Relaxed structures from a DFT study of Ni on S's site in free-standing monolayer 1T-HfS2

They can include metastable forms and reference structures, such as a clean host or a free molecule. Learned potentials proposed many of the starting structures, and made any amorphous part.

A slab (Hf36NiS71), relaxed in HSE06:
108
Lattice="21.8967 0 0 -10.9484 18.9631 0 0 0 19" pbc="T T F"
S 19.969 0.994 7.812
S 1.852 1.114 8.093
S 0.066 4.208 8.093
S 18.112 4.248 8.066
S 10.91 16.722 8.066
S 5.496 1.085 8.241
S 16.38 1.05 8.191
S 3.713 4.251 8.218
S -1.832 7.385 8.172
S 1.863 7.378 8.241
S 16.387 7.38 8.218
S -3.665 10.534 8.231
S 0.006 10.54 8.243
S -5.483 13.682 8.231
S 12.76 13.662 8.218
S -7.294 16.845 8.172
S 7.275 16.821 8.191
S -3.642 16.859 8.243
S 9.127 1.065 8.29
S 12.759 1.055 8.282
S 7.296 4.222 8.317
S 10.931 4.215 8.308
S 14.556 4.213 8.252
S 5.48 7.368 8.317
S 9.109 7.366 8.325
S 12.745 7.368 8.286
S 3.661 10.532 8.29
S 7.291 10.52 8.308
S 10.929 10.514 8.285
S 14.575 10.522 8.252
S -1.824 13.696 8.257
S 1.828 13.695 8.279
S 5.468 13.683 8.282
S 9.102 13.66 8.252
S 3.639 16.85 8.266
S 0.001 16.859 8.279
Hf 20.033 3.129 9.248
Hf 10.901 18.945 9.249
Hf 18.311 0.037 9.546
Hf 1.93 3.221 9.491
Hf 16.461 3.139 9.621
Hf -0.028 6.311 9.593
Hf 18.234 6.302 9.603
Hf -1.838 9.474 9.643
Hf -5.487 15.795 9.643
Hf 9.124 15.846 9.622
Hf 12.75 15.801 9.603
Hf -7.322 18.944 9.593
Hf 14.624 0.002 9.69
Hf 5.514 3.143 9.737
Hf 9.146 3.157 9.742
Hf 12.799 3.152 9.722
Hf 10.95 6.317 9.746
Hf 14.596 6.304 9.685
Hf 3.654 6.364 9.737
Hf 1.811 9.484 9.681
Hf 5.482 9.503 9.742
Hf 9.121 9.485 9.746
Hf 12.766 9.477 9.715
Hf 16.41 9.47 9.671
Hf -3.659 12.636 9.674
Hf -0.004 12.643 9.696
Hf 10.933 12.649 9.685
Hf 14.581 12.637 9.671
Hf 3.651 12.651 9.721
Hf 7.304 12.669 9.722
Hf -1.826 15.799 9.696
Hf 1.832 15.807 9.713
Hf 5.489 15.824 9.69
Hf -3.654 18.95 9.68
Hf 0.009 18.96 9.721
Hf 7.3 6.322 9.771
Ni 20.393 1.238 10.938
S -1.816 5.125 10.902
S -9.242 17.988 10.902
S 3.545 2.097 11.043
S 18.334 2.152 10.979
S 1.764 5.182 11.043
S 9.206 17.962 10.979
S 14.635 2.107 11.115
S 16.456 5.253 11.071
S -3.644 8.386 11.067
S -0.026 8.376 11.069
S 14.608 8.42 11.123
S -5.484 11.583 11.102
S -1.84 11.563 11.101
S 1.807 11.573 11.132
S 12.771 11.601 11.123
S -3.679 14.749 11.101
S -0.013 14.742 11.134
S -7.333 14.775 11.066
S 3.658 14.76 11.14
S 7.317 14.781 11.115
S 10.952 14.785 11.071
S -5.532 17.913 11.069
S -1.847 17.902 11.132
S 1.838 17.912 11.14
S 5.547 17.951 11.068
S 7.277 2.078 11.161
S 10.95 2.097 11.165
S 5.445 5.25 11.169
S 9.124 5.257 11.188
S 12.792 5.264 11.155
S 3.614 8.423 11.161
S 7.289 8.434 11.188
S 10.953 8.431 11.171
S 5.466 11.595 11.165
S 9.13 11.607 11.155

A slab (Hf36NiS71, charge -1, net moment 1 μB), relaxed in HSE06:
108
Lattice="21.8967 0 0 -10.9484 18.9631 0 0 0 19" pbc="T T F"
S 1.874 1.026 7.938
S 20.021 1.025 7.936
S 0 4.272 7.937
S 3.691 4.239 8.042
S 18.203 4.239 8.04
S 10.947 16.808 8.042
S 5.5 1.062 8.098
S 16.395 1.061 8.097
S -1.845 7.394 8.097
S 1.844 7.395 8.098
S -0.001 10.542 8.138
S -7.293 16.83 8.098
S 7.291 16.83 8.098
S -3.645 16.853 8.138
S 3.643 16.853 8.138
S 9.13 1.062 8.159
S 12.764 1.062 8.158
S 7.311 4.223 8.154
S 10.947 4.221 8.173
S 14.584 4.223 8.153
S 5.487 7.382 8.154
S 9.127 7.378 8.186
S 12.767 7.378 8.185
S 16.408 7.382 8.153
S -3.661 10.539 8.158
S 3.66 10.539 8.159
S 7.304 10.532 8.174
S 10.947 10.53 8.186
S 14.591 10.533 8.173
S -5.478 13.685 8.159
S -1.829 13.694 8.162
S 1.827 13.694 8.162
S 5.476 13.685 8.159
S 9.124 13.681 8.154
S 12.771 13.681 8.154
S -0.001 16.86 8.162
Hf -0.001 0.056 9.348
Hf -1.779 3.134 9.343
Hf 1.777 3.134 9.347
Hf 3.642 0.004 9.478
Hf 18.254 0.005 9.477
Hf 5.447 3.16 9.541
Hf 16.448 3.16 9.54
Hf -3.636 6.299 9.54
Hf -0.001 6.313 9.477
Hf 3.635 6.3 9.542
Hf -9.137 15.826 9.541
Hf 9.134 15.827 9.542
Hf 7.293 0.004 9.572
Hf 10.948 0.003 9.598
Hf 14.603 0.004 9.571
Hf 9.115 3.161 9.604
Hf 12.779 3.161 9.603
Hf 7.291 6.318 9.6
Hf 10.947 6.32 9.622
Hf 14.603 6.318 9.599
Hf -5.471 9.476 9.603
Hf -1.826 9.475 9.571
Hf 1.824 9.475 9.572
Hf 5.469 9.476 9.604
Hf 9.121 9.483 9.622
Hf 12.774 9.483 9.622
Hf -7.303 12.649 9.604
Hf -3.652 12.641 9.598
Hf -0.001 12.64 9.592
Hf 3.651 12.641 9.599
Hf 7.302 12.649 9.604
Hf 10.947 12.651 9.6
Hf -5.481 15.806 9.572
Hf -1.828 15.804 9.592
Hf 1.827 15.805 9.592
Hf 5.479 15.807 9.572
Ni -0.004 2.109 10.894
S 3.549 2.112 10.898
S 18.346 2.113 10.896
S -1.78 5.179 10.896
S 1.778 5.18 10.898
S -9.178 17.994 10.898
S 9.176 17.994 10.898
S 7.261 2.108 11.012
S 10.948 2.106 11.035
S 14.634 2.108 11.011
S 5.44 5.249 10.998
S 16.454 5.249 10.997
S 9.111 5.263 11.044
S 12.785 5.263 11.044
S -3.633 8.396 11.011
S -0.001 8.382 10.971
S 3.631 8.397 11.013
S 7.288 8.421 11.045
S 14.607 8.42 11.044
S -5.474 11.59 11.035
S -1.825 11.576 11.02
S 1.822 11.576 11.021
S 5.472 11.59 11.036
S 9.125 11.602 11.045
S 12.771 11.602 11.044
S -0.001 14.75 11.031
S -7.319 14.781 11.012
S -3.661 14.757 11.02
S 3.659 14.757 11.021
S 7.317 14.781 11.013
S 10.947 14.788 10.998
S -5.515 17.933 10.972
S -1.837 17.916 11.02
S 1.836 17.916 11.02
S 5.513 17.934 10.971
S 10.948 8.428 11.064

A slab (Hf36NiS71, net moment 2 μB), relaxed in HSE06:
108
Lattice="21.8967 0 0 -10.9484 18.9631 0 0 0 19" pbc="T T F"
S 1.885 1.016 7.804
S 19.991 1.113 7.998
S -0.089 4.247 8.004
S 3.796 4.282 7.983
S 10.959 16.704 7.986
S 5.537 1.083 8.105
S 1.831 7.4 8.138
S -7.295 16.793 8.111
S 7.275 16.835 8.133
S 9.145 1.075 8.247
S 16.384 1.092 8.208
S 7.34 4.227 8.235
S 18.216 4.231 8.207
S -1.876 7.385 8.213
S 5.519 7.389 8.209
S -0.017 10.54 8.215
S 3.665 10.537 8.218
S 7.324 10.52 8.248
S 9.133 13.648 8.209
S -1.837 13.688 8.245
S 1.82 13.696 8.234
S 5.478 13.677 8.215
S 12.781 13.662 8.239
S -3.64 16.85 8.196
S -0.002 16.868 8.243
S 3.634 16.866 8.211
S 12.768 1.078 8.272
S 10.963 4.227 8.302
S 14.6 4.229 8.311
S 9.151 7.372 8.297
S 12.784 7.371 8.339
S 16.412 7.366 8.313
S -3.673 10.527 8.276
S 10.966 10.517 8.299
S 14.594 10.521 8.306
S -5.483 13.668 8.252
Hf 1.873 3.203 9.105
Hf 10.922 18.907 9.112
Hf 3.662 0.001 9.381
Hf 20.031 3.179 9.495
Hf 0.012 6.328 9.54
Hf 7.291 18.947 9.536
Hf 7.302 -0.001 9.624
Hf 5.472 3.167 9.578
Hf 3.655 6.336 9.567
Hf 1.826 9.488 9.621
Hf -5.472 15.806 9.626
Hf 5.466 15.796 9.617
Hf 9.108 15.792 9.564
Hf 12.763 15.803 9.578
Hf 10.948 0.001 9.692
Hf 16.41 3.149 9.713
Hf 9.121 3.161 9.712
Hf 12.768 3.16 9.741
Hf -3.645 6.335 9.715
Hf 7.305 6.323 9.692
Hf -5.476 9.486 9.744
Hf -1.821 9.483 9.671
Hf 5.48 9.483 9.667
Hf 9.128 9.479 9.73
Hf -7.3 12.647 9.718
Hf -3.65 12.643 9.695
Hf -0.002 12.644 9.669
Hf 3.648 12.641 9.657
Hf 7.299 12.636 9.665
Hf 10.946 12.639 9.695
Hf -1.826 15.803 9.663
Hf 1.82 15.801 9.667
Hf 3.647 18.958 9.667
Hf 10.952 6.321 9.762
Hf 14.602 6.319 9.773
Hf 12.775 9.481 9.765
S 3.454 2.102 10.843
S 1.808 5.099 10.834
S 9.25 18.003 10.833
S -9.223 18.109 10.844
Ni 0.982 1.545 11.033
S 18.366 2.075 11.015
S -1.738 5.174 11.016
S 5.415 5.236 11.039
S 0.023 8.367 11.043
S 10.944 14.822 11.04
S 5.534 17.918 11.04
S -5.568 17.967 10.972
S 7.225 2.102 11.075
S 3.629 8.38 11.058
S 7.275 8.422 11.132
S -1.816 11.581 11.112
S 1.828 11.568 11.083
S 5.47 11.59 11.097
S 9.115 11.615 11.132
S -7.336 14.824 11.078
S -3.673 14.776 11.096
S -0.004 14.751 11.109
S 3.667 14.754 11.081
S 7.326 14.79 11.056
S -1.858 17.917 11.094
S 1.835 17.905 11.109
S 10.936 2.093 11.151
S 14.629 2.081 11.151
S 16.463 5.243 11.16
S 9.093 5.259 11.156
S 12.776 5.254 11.195
S -3.613 8.412 11.154
S 10.937 8.435 11.195
S 14.611 8.432 11.196
S -5.469 11.608 11.155
S 12.764 11.622 11.159

A slab (Hf36NiS71, charge +2, net moment 2 μB), relaxed in rev-vdW-DF2:
108
Lattice="21.7761 0 0 -10.888 18.8586 0 0 0 19" pbc="T T F"
S 1.863 1.02 7.824
S 5.508 1.068 8.034
S 19.965 1.094 7.984
S -0.038 4.166 7.986
S 3.756 4.249 7.962
S 17.987 4.284 8.024
S 10.902 16.625 7.961
S -7.244 16.698 8.035
S 16.298 1.086 8.12
S -1.864 7.344 8.124
S 1.835 7.338 8.096
S -0.002 10.474 8.138
S 7.266 16.743 8.092
S -3.609 16.752 8.113
S 0.011 16.769 8.149
S 3.63 16.766 8.134
S 9.1 1.077 8.165
S 12.697 1.08 8.181
S 7.313 4.22 8.166
S 10.888 4.218 8.24
S 14.483 4.224 8.22
S 5.478 7.336 8.181
S 16.287 7.347 8.221
S -3.659 10.466 8.184
S 3.652 10.469 8.162
S 7.284 10.462 8.214
S 14.494 10.463 8.24
S -5.456 13.582 8.166
S -1.815 13.607 8.151
S 1.824 13.614 8.153
S 5.461 13.603 8.16
S 9.089 13.589 8.178
S 12.705 13.56 8.165
S 9.088 7.336 8.257
S 12.687 7.343 8.279
S 10.894 10.462 8.255
Hf 1.926 3.186 9.148
Hf 10.908 18.741 9.148
Hf 19.743 3.269 9.254
Hf -7.206 18.829 9.328
Hf 18.139 -0.001 9.485
Hf 5.511 3.163 9.498
Hf -0.003 6.293 9.489
Hf 12.718 15.648 9.499
Hf 16.247 3.137 9.641
Hf 3.639 6.316 9.579
Hf -3.667 6.362 9.644
Hf -1.806 9.439 9.584
Hf 1.811 9.432 9.572
Hf 5.445 9.438 9.635
Hf -3.615 12.57 9.611
Hf 0.008 12.572 9.6
Hf 3.629 12.572 9.608
Hf 7.252 12.567 9.633
Hf -5.413 15.7 9.555
Hf -1.799 15.706 9.583
Hf 1.818 15.708 9.598
Hf 5.44 15.717 9.568
Hf 9.052 15.693 9.576
Hf -3.6 18.84 9.556
Hf 0.01 18.847 9.61
Hf 3.625 18.845 9.58
Hf 9.09 3.134 9.674
Hf 12.677 3.146 9.673
Hf 7.269 6.305 9.684
Hf 10.886 6.291 9.736
Hf 14.498 6.297 9.72
Hf 9.074 9.429 9.709
Hf 12.698 9.429 9.736
Hf 16.317 9.45 9.674
Hf -7.242 12.563 9.674
Hf 10.876 12.554 9.681
S 1.78 5.064 10.845
S 9.206 17.928 10.842
S 3.529 2.079 10.88
S 18.259 2.126 10.905
S -1.786 5.124 10.907
S -9.11 17.908 10.879
S -5.512 17.85 10.931
S 7.195 2.075 11.023
S 5.392 5.173 11.026
S 0.007 8.315 10.998
S 3.601 8.343 11.047
S 1.815 11.503 11.042
S -7.273 14.732 11.023
S -3.635 14.688 11.036
S 0.003 14.667 11.045
S 3.649 14.68 11.04
S 7.278 14.713 11.043
S 10.917 14.745 11.024
S -1.835 17.806 11.036
S 1.832 17.805 11.048
S 5.504 17.838 10.994
Ni 1.493 1.236 11.13
S 10.882 2.066 11.107
S 14.534 2.066 11.09
S 9.043 5.217 11.139
S 16.361 5.221 11.094
S -3.596 8.382 11.092
S 7.229 8.378 11.128
S -5.423 11.545 11.108
S -1.801 11.513 11.051
S 5.436 11.53 11.079
S 9.062 11.554 11.126
S 12.706 11.562 11.138
S 12.702 5.218 11.16
S 10.875 8.389 11.176
S 14.534 8.392 11.16

A slab (Hf36NiS71, charge +1, net moment 1 μB), relaxed in r2SCAN+rVV10:
108
Lattice="21.7999 0 0 -10.8999 18.8793 0 0 0 19" pbc="T T F"
S 1.87 1.018 7.892
S 3.734 4.227 8.042
S 10.923 16.679 8.041
S 5.482 1.055 8.138
S 20.005 1.101 8.088
S -0.034 4.151 8.088
S 18.021 4.279 8.061
S 1.816 7.339 8.134
S -7.256 16.751 8.137
S 7.268 16.783 8.134
S 9.085 1.06 8.202
S 12.701 1.068 8.203
S 16.324 1.08 8.163
S 7.285 4.203 8.188
S 10.892 4.209 8.222
S 14.501 4.219 8.217
S -1.857 7.349 8.163
S 5.457 7.345 8.173
S 9.085 7.346 8.216
S 12.703 7.35 8.238
S 16.314 7.358 8.217
S -3.658 10.492 8.203
S -0.011 10.493 8.168
S 3.634 10.489 8.171
S 7.27 10.487 8.189
S 10.897 10.485 8.216
S 14.518 10.489 8.222
S -5.458 13.628 8.202
S -1.826 13.637 8.195
S 1.809 13.639 8.181
S 5.45 13.634 8.171
S 9.084 13.628 8.173
S 12.719 13.615 8.188
S -3.631 16.78 8.188
S -0.007 16.788 8.195
S 3.623 16.789 8.168
Hf 1.919 3.15 9.276
Hf 19.757 3.277 9.32
Hf 10.948 18.789 9.276
Hf 3.637 -0.002 9.505
Hf 18.172 0.001 9.545
Hf 0.002 6.288 9.545
Hf 10.892 -0.002 9.637
Hf 5.46 3.138 9.583
Hf 16.254 3.144 9.646
Hf 3.64 6.307 9.593
Hf 7.26 6.296 9.637
Hf -3.679 6.377 9.646
Hf 1.811 9.44 9.585
Hf 5.449 9.444 9.616
Hf -1.814 9.452 9.599
Hf -3.636 12.594 9.637
Hf -0.003 12.592 9.621
Hf 3.629 12.589 9.609
Hf 7.262 12.585 9.615
Hf 10.894 12.591 9.637
Hf -9.071 15.728 9.582
Hf -5.449 15.736 9.617
Hf -1.82 15.735 9.632
Hf 1.81 15.733 9.621
Hf 5.447 15.738 9.585
Hf 9.074 15.721 9.592
Hf -3.636 18.877 9.617
Hf 3.624 18.871 9.599
Hf 9.066 3.147 9.653
Hf 12.672 3.154 9.656
Hf 10.882 6.304 9.673
Hf 14.503 6.31 9.683
Hf 9.075 9.444 9.651
Hf 12.698 9.45 9.672
Hf 16.322 9.474 9.656
Hf -7.276 12.601 9.652
S 18.246 2.141 10.943
S 1.787 5.115 10.9
S -1.815 5.154 10.943
S 9.18 17.921 10.9
S 3.583 2.168 10.972
S 5.419 5.237 11.033
S 0 8.345 11.012
S 3.611 8.368 11.032
S 1.816 11.52 11.04
S 5.443 11.542 11.05
S 3.648 14.693 11.04
S 7.275 14.715 11.032
S 10.891 14.715 11.033
S -9.169 17.839 10.972
S -5.505 17.862 11.021
S 5.49 17.854 11.012
Ni 1.731 1.099 11.074
S 7.236 2.095 11.06
S 10.889 2.092 11.091
S 14.532 2.083 11.081
S 9.058 5.245 11.091
S 12.7 5.242 11.108
S 16.354 5.242 11.073
S -3.621 8.399 11.08
S 7.244 8.396 11.07
S 10.881 8.402 11.104
S 14.527 8.406 11.107
S -1.812 11.527 11.058
S -5.451 11.55 11.09
S 9.068 11.555 11.07
S 12.703 11.56 11.091
S -7.28 14.713 11.06
S -3.643 14.695 11.068
S 0.003 14.682 11.062
S -1.831 17.833 11.068
S 1.828 17.831 11.058

A slab (Hf36NiS71, charge +1, net moment 1 μB), relaxed in rev-vdW-DF2:
108
Lattice="21.7761 0 0 -10.888 18.8586 0 0 0 19" pbc="T T F"
S 19.899 1.012 7.885
S 18.027 4.225 8.014
S 3.778 4.277 8.032
S 10.858 16.642 8.015
S 16.292 1.047 8.123
S 1.779 1.088 8.063
S 5.464 1.075 8.135
S 0.018 4.14 8.063
S -1.829 7.329 8.108
S 1.848 7.338 8.136
S -3.642 10.473 8.146
S 0.002 10.479 8.141
S -5.454 13.611 8.146
S 7.238 16.729 8.124
S -7.271 16.753 8.108
S -3.627 16.763 8.14
S 9.082 1.063 8.18
S 12.694 1.054 8.183
S 7.283 4.211 8.196
S 10.886 4.2 8.201
S 14.483 4.198 8.165
S 5.474 7.346 8.197
S 9.078 7.337 8.22
S 12.689 7.333 8.197
S 16.314 7.332 8.152
S 3.647 10.477 8.18
S 7.266 10.471 8.202
S 10.88 10.466 8.197
S 14.503 10.469 8.166
S -1.816 13.619 8.156
S 1.816 13.618 8.173
S 5.445 13.609 8.184
S 9.062 13.587 8.167
S 12.692 13.605 8.153
S -0.001 16.765 8.172
S 3.62 16.758 8.171
Hf 19.832 3.154 9.256
Hf 2.041 3.274 9.292
Hf 10.832 18.741 9.256
Hf -0.011 6.279 9.527
Hf 7.242 18.849 9.507
Hf -7.27 18.852 9.526
Hf 5.536 3.134 9.639
Hf 9.111 3.145 9.648
Hf 12.709 3.139 9.648
Hf 16.301 3.135 9.573
Hf 14.512 6.286 9.632
Hf 18.127 6.303 9.59
Hf 3.668 6.37 9.639
Hf -1.817 9.426 9.569
Hf 1.803 9.437 9.583
Hf 12.7 9.428 9.644
Hf 16.323 9.431 9.605
Hf 5.465 9.461 9.649
Hf -3.633 12.57 9.596
Hf -0.006 12.574 9.61
Hf 3.622 12.574 9.629
Hf 7.259 12.58 9.649
Hf 10.886 12.568 9.633
Hf 14.514 12.564 9.605
Hf -5.448 15.715 9.569
Hf -1.817 15.71 9.61
Hf 1.809 15.713 9.623
Hf 5.433 15.71 9.614
Hf 9.051 15.693 9.574
Hf 12.708 15.69 9.59
Hf -3.629 18.844 9.583
Hf -0.002 18.851 9.628
Hf 3.62 18.852 9.613
Hf 7.279 6.298 9.678
Hf 10.895 6.292 9.668
Hf 9.082 9.433 9.668
S 3.536 2.133 10.934
S -1.794 5.105 10.898
S 1.801 5.139 10.934
S -9.179 17.896 10.898
S 18.176 2.184 10.982
S 16.35 5.23 11.039
S -0.01 8.331 11.009
S -3.616 8.359 11.037
S -1.823 11.502 11.039
S -7.271 14.691 11.037
S -3.653 14.672 11.039
S 10.89 14.688 11.04
S -5.493 17.828 11.009
S 5.49 17.838 11.033
S 9.164 17.792 10.983
Ni 20.015 1.079 11.082
S 7.251 2.07 11.083
S 10.888 2.082 11.096
S 14.537 2.088 11.069
S 5.43 5.23 11.078
S 9.08 5.229 11.115
S 12.718 5.234 11.099
S 3.604 8.387 11.084
S 7.254 8.392 11.115
S 10.897 8.387 11.112
S 14.531 8.384 11.075
S -5.444 11.524 11.052
S 1.799 11.508 11.059
S 5.432 11.531 11.097
S 9.077 11.54 11.1
S 12.712 11.535 11.076
S -0.014 14.66 11.064
S 3.628 14.672 11.074
S 7.262 14.689 11.07
S -1.837 17.806 11.058
S 1.818 17.807 11.074

A slab (Hf36NiS71), relaxed in rev-vdW-DF2:
108
Lattice="21.7761 0 0 -10.888 18.8586 0 0 0 19" pbc="T T F"
S 1.861 1.02 7.914
S 19.915 1.02 7.915
S 0 4.244 7.915
S 3.68 4.219 8.04
S 18.096 4.219 8.039
S 10.888 16.703 8.04
S 5.473 1.058 8.083
S 9.082 1.059 8.146
S 12.694 1.059 8.146
S 16.303 1.058 8.083
S 7.274 4.201 8.148
S 14.502 4.2 8.147
S 5.461 7.342 8.148
S 16.315 7.342 8.147
S -1.839 7.353 8.083
S 1.839 7.353 8.084
S -3.644 10.478 8.146
S 0 10.482 8.128
S 3.644 10.478 8.147
S -5.45 13.606 8.147
S -1.819 13.617 8.145
S 1.819 13.617 8.145
S 5.45 13.606 8.147
S 9.074 13.601 8.149
S 12.701 13.601 8.149
S -7.254 16.732 8.084
S 7.254 16.732 8.084
S -3.624 16.759 8.129
S 0 16.767 8.145
S 3.624 16.759 8.129
S 10.888 4.199 8.173
S 9.079 7.337 8.182
S 12.696 7.337 8.182
S 7.266 10.472 8.175
S 10.888 10.469 8.183
S 14.509 10.472 8.174
Hf 0.001 0.042 9.327
Hf -1.779 3.122 9.329
Hf 1.778 3.122 9.328
Hf 3.627 0 9.474
Hf 18.15 0.002 9.474
Hf 0.001 6.282 9.474
Hf 7.256 0.002 9.571
Hf 10.888 0.002 9.599
Hf 14.52 0.002 9.57
Hf 5.422 3.139 9.552
Hf 9.067 3.144 9.612
Hf 12.707 3.144 9.612
Hf 16.351 3.141 9.551
Hf -3.617 6.27 9.551
Hf 3.618 6.27 9.552
Hf 7.254 6.282 9.611
Hf 10.888 6.285 9.635
Hf 14.523 6.283 9.611
Hf -5.443 9.423 9.612
Hf -1.815 9.425 9.57
Hf 1.815 9.425 9.57
Hf 5.443 9.424 9.614
Hf 9.072 9.429 9.637
Hf 12.704 9.43 9.636
Hf -3.632 12.57 9.6
Hf 0 12.571 9.588
Hf 3.632 12.57 9.6
Hf 7.264 12.577 9.613
Hf 10.887 12.578 9.612
Hf 14.513 12.576 9.614
Hf -9.083 15.734 9.552
Hf -5.448 15.716 9.571
Hf -1.816 15.715 9.588
Hf 1.816 15.715 9.588
Hf 5.448 15.717 9.571
Hf 9.081 15.736 9.554
Ni 0 2.094 10.871
S 3.526 2.099 10.908
S 18.249 2.099 10.908
S -1.768 5.147 10.908
S 1.767 5.147 10.908
S -9.129 17.899 10.908
S 9.129 17.898 10.908
S 7.223 2.091 11.025
S 14.553 2.092 11.025
S 5.409 5.218 11.022
S 16.367 5.218 11.021
S 0 8.334 10.984
S -3.608 8.352 11.025
S 3.608 8.351 11.026
S -1.811 11.511 11.034
S 1.811 11.511 11.035
S -7.273 14.7 11.026
S -3.639 14.677 11.035
S 0 14.667 11.037
S 3.639 14.677 11.035
S 7.274 14.7 11.027
S 10.888 14.708 11.023
S -5.484 17.834 10.985
S -1.828 17.814 11.034
S 1.828 17.814 11.034
S 5.484 17.834 10.985
S 10.888 2.091 11.056
S 9.062 5.231 11.071
S 12.714 5.232 11.07
S 7.248 8.374 11.072
S 10.888 8.381 11.086
S 14.529 8.374 11.071
S -5.44 11.526 11.057
S 5.44 11.526 11.058
S 9.074 11.537 11.072
S 12.702 11.537 11.072
